First-principles data

bare Cu(111) slab, surface Cu atom (bonded to 9 Cu, and to Ti of the adsorbate; level with the adsorbate-free surface's top heavy atom; one of 3 alike) beside the adsorbed product of the step Ti(NMe2)4 → Ti(NMe2)3* + NMe2*, coverage 1.14 per nm² | r²SCAN on r²SCAN+rVV10 geometries (remark: the product may have lower forms) | Bader charge of Cu (ground state): -0.11 e | Bader charge of Cu (with the core hole, counting its charge): 0.37 e | range of the initial-state Cu 2p3/2 shifts over the like atoms (highest less lowest): 0.43 eV